Simulation summary

At the revPBE level, defect chalcopyrite CdIn2Se4 [No. 82] shows a ΔEf of -0.62 eV per atom.
At the WC level, orthorhombic CoSBr [No. 59] (remark: doubtful: it includes the strain energy of another functional's geometry) shows a ΔEf of -0.57 eV per atom.
According to DFT-LDA, a Pb substitutional (Pb_Ga) in orthorhombic Ga [No. 64] (+2.4% equibiaxial strain parallel to (100), Pb doping level 25%) has a mean density of states in a window of roughly ±0.4 eV centred on EF of 0.399 states/eV per atom.
According to DFT (PBEsol), monoclinic MgCdZn2O4 [No. 6] has a unit-cell edge length a of 5.349 Å, a lattice constant b of 3.316 Å and a unit cell dimension c of 5.805 Å.